Rh5Sn7 (space group I4mm, #107) was studied in r²SCAN (remark: metallic, and in good metals electrons carry most of the heat), where its B/G equals 2.18, its P-wave velocity V_P equals 4.75 km s⁻¹, its transverse wave speed c_T equals 2.53 km s⁻¹, its average speed of sound equals 2.83 km s⁻¹, its Θ_D equals 312 K and its minimum lattice thermal conductivity κ_min equals 0.75 W/m-K.
Y4CoGa3 (space group Pmm2, #25) was studied in r²SCAN (remark: metallic, and in good metals electrons carry most of the heat), where its B/G equals 1.93, its P-wave velocity V_P equals 4.53 km s⁻¹, its transverse wave speed c_T equals 2.51 km s⁻¹, its average speed of sound equals 2.79 km s⁻¹, its Θ_D equals 292 K and its minimum lattice thermal conductivity κ_min equals 0.65 W/m-K.
SrRhSb (space group P21/c) was studied in r2SCAN+rVV10 (remark: metallic, and in good metals electrons carry most of the heat), where its B/G equals 2.58, its P-wave velocity V_P equals 3.58 km s⁻¹, its transverse wave speed c_T equals 1.81 km s⁻¹, its average speed of sound equals 2.03 km s⁻¹, its Θ_D equals 205 K and its minimum lattice thermal conductivity κ_min equals 0.46 W/m-K.
Within r²SCAN, La4AgAuN (space group Cmcm, #63) (remark: metallic, and in good metals electrons carry most of the heat) is found to have a B/G of 3.25, a P-wave velocity V_P of 3.46 km s⁻¹, a transverse wave speed c_T of 1.61 km s⁻¹, an average speed of sound of 1.82 km s⁻¹, a Θ_D of 179 K and a minimum lattice thermal conductivity κ_min of 0.41 W/m-K.
Ba2Co2Ge2C (space group P-1, #2) was studied in r²SCAN (remark: metallic, and in good metals electrons carry most of the heat), where its B/G equals 1.96, its P-wave velocity V_P equals 3.90 km s⁻¹, its transverse wave speed c_T equals 2.15 km s⁻¹, its average speed of sound equals 2.40 km s⁻¹, its Θ_D equals 256 K and its minimum lattice thermal conductivity κ_min equals 0.59 W/m-K.
Within r²SCAN, Ti3AlN (space group Cmcm, #63) (remark: metallic, and in good metals electrons carry most of the heat) is found to have a B/G of 1.42, a P-wave velocity V_P of 8.27 km s⁻¹, a transverse wave speed c_T of 4.98 km s⁻¹, an average speed of sound of 5.51 km s⁻¹, a Θ_D of 684 K and a minimum lattice thermal conductivity κ_min of 1.8 W/m-K.
Within r²SCAN, Ba2SnS3F2 (space group Pnma, #62) is found to have a B/G of 1.87, a P-wave velocity V_P of 4.04 km s⁻¹, a transverse wave speed c_T of 2.26 km s⁻¹, an average speed of sound of 2.51 km s⁻¹, a Θ_D of 259 K and a minimum lattice thermal conductivity κ_min of 0.57 W/m-K.
Within r2SCAN+rVV10, AgInSnSe4 (space group I-4, #82) is found to have a B/G of 2.15, a P-wave velocity V_P of 3.08 km s⁻¹, a transverse wave speed c_T of 1.65 km s⁻¹, an average speed of sound of 1.85 km s⁻¹, a Θ_D of 181 K and a minimum lattice thermal conductivity κ_min of 0.39 W/m-K.
AgPbAsS3 (space group P21/c) was studied in r²SCAN, where its B/G equals 2.80, its P-wave velocity V_P equals 2.92 km s⁻¹, its transverse wave speed c_T equals 1.44 km s⁻¹, its average speed of sound equals 1.61 km s⁻¹, its Θ_D equals 167 K and its minimum lattice thermal conductivity κ_min equals 0.39 W/m-K.
Within r²SCAN, α-niobyl phosphate is found to have a B/G of 1.02, a P-wave velocity V_P of 5.90 km s⁻¹, a transverse wave speed c_T of 3.85 km s⁻¹, an average speed of sound of 4.22 km s⁻¹, a Θ_D of 547 K and a minimum lattice thermal conductivity κ_min of 1.4 W/m-K.
Within r2SCAN+rVV10, PdSiSe3 (space group C2/m, #12) is found to have a B/G of 2.05, a P-wave velocity V_P of 2.87 km s⁻¹, a transverse wave speed c_T of 1.56 km s⁻¹, an average speed of sound of 1.74 km s⁻¹, a Θ_D of 180 K and a minimum lattice thermal conductivity κ_min of 0.40 W/m-K.
Within r²SCAN, InSi23 (space group Pm-3n, #223) (remark: metallic, and in good metals electrons carry most of the heat) is found to have a B/G of 1.58, a P-wave velocity V_P of 8.01 km s⁻¹, a transverse wave speed c_T of 4.69 km s⁻¹, an average speed of sound of 5.20 km s⁻¹, a Θ_D of 551 K and a minimum lattice thermal conductivity κ_min of 1.2 W/m-K.
V4CoRu5 (space group P4/mmm, #123) was studied in r²SCAN (remark: metallic, and in good metals electrons carry most of the heat), where its B/G equals 2.24, its P-wave velocity V_P equals 6.40 km s⁻¹, its transverse wave speed c_T equals 3.38 km s⁻¹, its average speed of sound equals 3.78 km s⁻¹, its Θ_D equals 475 K and its minimum lattice thermal conductivity κ_min equals 1.3 W/m-K.
Within r²SCAN, Sr7ZrSi6O21 (space group R-3, #148) is found to have a B/G of 2.06, a P-wave velocity V_P of 6.09 km s⁻¹, a transverse wave speed c_T of 3.31 km s⁻¹, an average speed of sound of 3.69 km s⁻¹, a Θ_D of 450 K and a minimum lattice thermal conductivity κ_min of 1.2 W/m-K.
LiPaCl6 (space group C2/m, #12) was studied in r2SCAN+rVV10, where its B/G equals 1.64, its P-wave velocity V_P equals 2.83 km s⁻¹, its transverse wave speed c_T equals 1.64 km s⁻¹, its average speed of sound equals 1.82 km s⁻¹, its Θ_D equals 182 K and its minimum lattice thermal conductivity κ_min equals 0.38 W/m-K.
Nb4GeB2P (space group P-6m2, #187) was studied in r²SCAN (remark: metallic, and in good metals electrons carry most of the heat), where its B/G equals 1.72, its P-wave velocity V_P equals 7.03 km s⁻¹, its transverse wave speed c_T equals 4.02 km s⁻¹, its average speed of sound equals 4.47 km s⁻¹, its Θ_D equals 545 K and its minimum lattice thermal conductivity κ_min equals 1.4 W/m-K.